Simulation summary

Calculations on a C atom (bonded to 2 H, O and C) of intact adsorbed BuOH on uncovered (0001) face of ruthenium (0.99 nm⁻² coverage) with RPBE ΔSCF on r2SCAN+rVV10 geometries (remark: not checked against measurements) yield a core-level C 1s binding-energy shift (relative to C bonded to 2 H, O and C in gaseous BuOH, after adding the adsorbate-free surface's work function) of -0.81 eV. With r2SCAN ΔSCF, we obtain for As on Si's site in 4H-SiC in P63mc (4H polytype, charge +1, on the Si site with 4 C at 1.88 to 1.89 Å, atom: C with 3 Si at 1.90 to 1.91 Å and 1 As at 1.92 Å, 1.9 Å from the defect) (remark: such values missed their lab check) a carbon 1s core-electron binding energy minus its value at the same site in the defect-free lattice of 1.10 eV, a C 1s BE shift referenced to the mean over C sites in the pristine host of 1.08 eV, a C 1s initial-state CLS vs. the equivalent site in defect-free bulk of 1.24 eV and a final-state contribution to the C 1s core-level shift relative to the same site in the perfect crystal of -0.14 eV. With PBEsol ΔSCF on r2SCAN+rVV10 geometries, we obtain for a C atom (bonded to 3 H and N; C-N 1.35 Å; one of 2 alike) of intact adsorbed ZrCp(NMe2)3 on 0.25 ML O(fcc)/Ir(111)-(2×2) (0.98 nm⁻² coverage) (remark: not checked against measurements) a C 1s core-electron binding energy shift ΔCEBE relative to C with 3 H and N as bonded neighbours in ZrCp(NMe2)3 vapour, after adding the work function of the surface without the adsorbate of -0.50 eV. With r2SCAN ΔSCF on r2SCAN+rVV10 geometries, we obtain for a C atom (in C8H10O2Ru; bonded to 3 C and Ru; one of 2 alike) of reacted tricarbonyl(2,3-dimethylbutadiene)ruthenium (split into C8H10O2Ru (on Al and Ru) and CO (on Ru)) on clean (110) surface of RuAl (1.00 nm⁻² coverage) (remark: not checked against measurements; other products may be lower; a charge-transfer final state, so the main line may lie higher) a core-level C 1s binding-energy shift (relative to C bonded to 3 C and Ru in gaseous Ru(dmbd)(CO)3, after adding the adsorbate-free surface's work function) of -1.93 eV and a final-state (screening) part of the C 1s shift (relative to C bonded to 3 C and Ru in gaseous Ru(dmbd)(CO)3, after adding the adsorbate-free surface's work function) of -2.11 eV. Calculations on a C atom (bonded to H, 2 C and Hf; one of 5 alike) of intact adsorbed HfCp(NMe2)3 on bare cubic TaN(100), distorted (coverage 0.65 per nm²) with r2SCAN ΔSCF on r2SCAN+rVV10 geometries (remark: not checked against measurements; the thin slab distorts; the surface is metastable, as it has a lower form; the slab is probably too thin, so it may be 0.4 eV off; a bond of the surface opens; the hole is probably overscreened in this small cell; a charge-transfer final state, so the main line may lie higher) yield a core-level C 1s binding-energy shift (relative to C bonded to H, 2 C and Hf in gaseous HfCp(NMe2)3, after adding the adsorbate-free surface's work function) of -1.39 eV and a final-state (screening) part of the C 1s shift (relative to C bonded to H, 2 C and Hf in gaseous HfCp(NMe2)3, after adding the adsorbate-free surface's work function) of -1.71 eV. With PBEsol ΔSCF on r2SCAN+rVV10 geometries, we obtain for a C atom (bonded to 2 F, and to Si and Co of the surface) of intact adsorbed CF2 on bare CoSi2(111), ending in a Si-Co-Si trilayer (coverage 0.91 per nm²) (remark: not checked against measurements; at best metastable, as a reacted form is lower) an E$_{B}$(C 1s) + Φ(adsorbate-free surface) − E$_{B}$(C 1s of C bonded to 2 F in gas-phase CF$_{2}$) of -6.16 eV. Calculations on a C atom (in C3H9Si; bonded to 3 H and Si; one of 3 alike) of the adsorbed product of the step O-H* + SiMe3(NMe2) → O-SiMe3* + HNMe2 on fully oxygen-covered TiN(111), with the O adatoms extending the N sublattice and a third of them carrying H (1.08 nm⁻² coverage) with RPBE ΔSCF on r2SCAN+rVV10 geometries (remark: not checked against measurements; an idealized termination; the product may have lower forms; the hole is probably overscreened in this small cell) yield a shift in carbon 1s binding energy, after adding the work function of the surface without adsorbate, from that of C bonded to 3 H and one Si in N,N-dimethyltrimethylsilylamine vapour of -1.81 eV. With RPBE ΔSCF on r2SCAN+rVV10 geometries, we obtain for a C atom (in C2H5S; bonded to 2 H, C and S) of the adsorbed product of the step EtSH → SEt* + H* (EtSH dissociates at a bond to H) on uncovered (111) face of copper (1.14 nm⁻² coverage) (remark: not checked against measurements; the product may have lower forms) a core-level C 1s binding-energy shift (relative to C bonded to 2 H, C and S in gaseous EtSH, after adding the adsorbate-free surface's work function) of -2.27 eV. Calculations on a C atom (bonded to 3 H and O) of intact adsorbed MeOH on hydroxylated monoclinic HfO2(-111), with 2.3 terminal OH and 2.3 bridging OH per nm² (coverage 0.76 per nm²) with HSE06 ΔSCF on r2SCAN+rVV10 geometries (remark: not checked against measurements) yield a C 1s binding energy shift relative to C bonded to 3 H and O in gas-phase methanol of -0.90 eV. With r2SCAN ΔSCF on r2SCAN+rVV10 geometries, we obtain for a C atom (in C5H3F6O2; bonded to H and 2 C) of reacted hexafluoroacetylacetone (enol) (turned into C5H3F6O2 (with H from the slab, on Si)) on Si(111) surface with each outermost Si atom capped by one H atom (0.87 nm⁻² coverage) (remark: not checked against measurements; other products may be lower) a C 1s binding energy shift vs. C bound to H and 2 C in gaseous hexafluoroacetylacetone of -2.37 eV, an initial-state part of the C 1s shift (relative to C bonded to H and 2 C in gaseous Hhfac) of -0.94 eV and a final-state (screening) part of the C 1s shift (relative to C bonded to H and 2 C in gaseous Hhfac) of -1.43 eV. With HSE06 ΔSCF on r2SCAN+rVV10 geometries, we obtain for a C atom (in C4H11NSi; bonded to 3 H and N; C-N 1.50 Å) of reacted SiMe3(NMe2) (split into C4H11NSi (on N and Si), H (on N) and CH3 (on Si)) on clean (0001) surface of β-Si$_{3}$N$_{4}$ (0.67 nm⁻² coverage) (remark: not checked against measurements; the surface is metastable, as it has a lower form; other products may be lower) an E$_{B}$(C 1s) − E$_{B}$(C 1s of C bonded to 3 H and one N in SiMe3(NMe2) gas) of 1.44 eV. Calculations on a C atom (bonded to 2 F, and to O and Ga of the surface) of intact adsorbed CF2 on bare a-InGaZnO$_{4}$ surface (0.86 nm⁻² coverage) with HSE06 ΔSCF on r2SCAN+rVV10 geometries (remark: not checked against measurements; one small patch, and a learned potential made the glass; at best metastable, as a reacted form is lower; a bond of the surface opens) yield a ΔE$_{B}$(C 1s) relative to C bound to 2 F in CF$_{2}$(g) of -3.41 eV. With RPBE ΔSCF on r2SCAN+rVV10 geometries, we obtain for a C atom (bonded to H and 2 C; one of 4 alike) of intact adsorbed RuCp2 on pristine C54 TiSi$_{2}$(001) (0.64 nm⁻² coverage) (remark: not checked against measurements; the thin slab distorts; the surface is metastable, as it has a lower form; partly dissociated, with a bond stretched by over 18%; a charge-transfer final state, so the main line may lie higher) a C 1s core-electron binding energy shift (ΔCEBE) from C attached to H, 2 C and Ru in an isolated RuCp2 molecule after adding the work function of the surface without adsorbate of -2.23 eV. With HSE06 ΔSCF on r2SCAN+rVV10 geometries, we obtain for a C atom (in C12H33HfN4; bonded to 3 H and N; one of 4 alike) of reacted Hf(NEtMe)4 (turned into C12H33HfN4 (with H from the slab, on O and Zr)) on hydroxylated monoclinic ZrO2(-111), with 4.5 bridging OH per nm² (coverage 0.75 per nm²) (remark: not checked against measurements; other products may be lower) a C 1s CLS (reference: C bound to 3 H and 1 N in gas-phase TEMAHf) of -0.54 eV. With PBEsol ΔSCF on r2SCAN+rVV10 geometries, we obtain for a C atom (in C2H3O2; bonded to 2 O and C) of reacted acetic acid (split into C2H3O2 (on Zn) and H (on O)) on hydroxylated (0001) surface of wurtzite ZnO with 5.6 bridging OH groups per nm² (0.92 nm⁻² coverage) (remark: not checked against measurements; the slab has an unscreened polarization field; other products may be lower; less sure, as electrons probably drifted into a level that the hole pulls down) a C 1s binding energy shift relative to C bonded to 2 O and C in gas-phase AcOH of -3.41 eV. Calculations on a C atom (in C2H5O; bonded to 2 H, O and C) of reacted SiMe3(OEt) (split into C3H9Si (on O) and C2H5O (on Mo)) on Mo(110)-(2×1) with 0.5 ML of O in threefold hollow sites (0.89 nm⁻² coverage) with PBEsol ΔSCF on r2SCAN+rVV10 geometries (remark: not checked against measurements; other products may be lower) yield a core-level C 1s binding-energy shift (relative to C bonded to 2 H, O and C in gaseous SiMe3(OEt), after adding the adsorbate-free surface's work function) of -0.69 eV. Calculations on a C atom (in C3H7ClSi; bonded to 2 H and 2 C) of the adsorbed product of the step O-H* + O-Si(nPr)Cl2* → (O)2Si(nPr)Cl* + HCl (earlier: Si(nPr)Cl3 binds at O-H and loses Cl as HCl) on SiO$_{2}$ (amorphous, 4.1 surface OH per nm²) (0.69 nm⁻² coverage) with HSE06 ΔSCF on r2SCAN+rVV10 geometries (remark: not checked against measurements; one small patch, and a learned potential made the glass; the surface is metastable, as it has a lower form; the product may have lower forms) yield a core-level C 1s binding-energy shift (relative to C bonded to 2 H and 2 C in gaseous Si(nPr)Cl3) of -0.52 eV. With PBEsol ΔSCF on r2SCAN+rVV10 geometries, we obtain for a C atom (in C4H12NSi; bonded to 2 H, N and C; one of 2 alike) of the adsorbed product of the step O-H* + SiH2(NEt2)2 → O-SiH2(NEt2)* + HNEt2 on hydroxylated α-Al$_{2}$O$_{3}$(0001) surface with 15.3 bridging OH groups per nm² (0.73 nm⁻² coverage) (remark: not checked against measurements; the product may have lower forms) a core-level C 1s binding-energy shift (relative to C bonded to 2 H, N and C in gaseous SiH2(NEt2)2) of -1.08 eV. Calculations on a C atom (in C5HF6O2, which has no bond to the surface; bonded to O and 2 C; one of 2 alike) of reacted hexafluoroacetylacetone (enol) (split into C5HF6O2 (with no bond to the surface) and H (on N)) on NH$_{2}$/NH$_{3}$-terminated AlN(0001) (3:1, one adsorbate on each top Al atom) (1.00 nm⁻² coverage) with r2SCAN ΔSCF on r2SCAN+rVV10 geometries (remark: not checked against measurements; the slab has an unscreened polarization field; other products may be lower) yield a C 1s ΔBE (ref. C in gas-phase hfacH, bonded to O and 2 C, bonds to non-H atoms 1.23, 1.43 and 1.54 Å) of -3.55 eV, an initial-state part of the C 1s shift (relative to C bonded to O and 2 C in gaseous Hhfac, 1.23, 1.43 and 1.54 Å from its heavy neighbours) of -2.46 eV and a final-state (screening) part of the C 1s shift (relative to C bonded to O and 2 C in gaseous Hhfac, 1.23, 1.43 and 1.54 Å from its heavy neighbours) of -1.09 eV. Calculations on a C atom (bonded to 2 H, C and Al; one of 2 alike) of intact adsorbed AlEt3 on bare NiAl(110) (coverage 1.08 per nm²) with RPBE ΔSCF on r2SCAN+rVV10 geometries (remark: not checked against measurements) yield a core-level C 1s binding-energy shift (relative to C bonded to 2 H, C and Al in gaseous AlEt3, after adding the adsorbate-free surface's work function) of -1.74 eV. Calculations on a C atom (bonded to 3 H and C; C-C 1.50 Å) of intact adsorbed acetone on uncovered (110) face of tungsten (0.88 nm⁻² coverage) with RPBE ΔSCF on r2SCAN+rVV10 geometries (remark: not checked against measurements) yield a core-level C 1s binding-energy shift (relative to C bonded to 3 H and C in gaseous acetone, after adding the adsorbate-free surface's work function) of -1.77 eV. With r2SCAN ΔSCF on r2SCAN+rVV10 geometries, we obtain for a C atom (bonded to H and 2 C; one of 5 alike) of intact adsorbed aniline on bare Ge(100), with buckled dimers (p(2×2)) (coverage 0.78 per nm²) (remark: not checked against measurements; less sure, as electrons probably drifted into a level that the hole pulls down) a core-level C 1s binding-energy shift (relative to C bonded to H and 2 C in gaseous aniline, 1.39 and 1.39 Å from its heavy neighbours) of -0.13 eV and a final-state (screening) part of the C 1s shift (relative to C bonded to H and 2 C in gaseous aniline, 1.39 and 1.39 Å from its heavy neighbours) of -1.73 eV. Calculations on a C atom (in CO; bonded to O, and to 3 Pt of the surface) of the adsorbed product of the step Mo(CO)6 → Mo(CO)5* + CO* on uncovered (111) face of platinum (0.94 nm⁻² coverage) with RPBE ΔSCF on r2SCAN+rVV10 geometries (remark: not checked against measurements; the program warned about the relaxation's electronic state; the product may have lower forms) yield a C 1s core-level shift (work function of the adsorbate-free surface added) with respect to C bound to O and Mo in gaseous molybdenum hexacarbonyl of -1.85 eV. Calculations on a C atom (bonded to 1 C at 1.60 Å and 3 Si at 1.88 to 1.92 Å; 1.2 Å from the defect's centre; 1.3 Å into the 4H-SiC from the interface at the Si face (0001) of 4H-SiC) at a regular C-C bond with added H (charge -1; 0.5 Å into the 4H-SiC from the interface at the Si face (0001) of 4H-SiC) in a stack of model 4 of SiO$_{2}$ on polar 4H-SiC surfaces with HSE06 ΔSCF (remark: atoms' shifts narrowly missed their lab check; one small model of the interface; the named bond stays whole, and another breaks) yield a C 1s core-level shift relative to the mean binding energy inside defect-free 4H-SiC of 0.06 eV.